DFT results

At the HISS level, a Si vacancy near the interface of SiO2 on the polar faces of 4H-SiC (0.7 Å into the 4H-SiC from interface 1, the Si face, (0001), of 4H-SiC against SiO2, at a site bonded to 3 C + 1 O) (remark: one site in one model; not converged with the cell's size; the same calculation in HSE06 missed its lab check) shows an Et − Ev (-2/-3), 4H-SiC of 3.25 eV.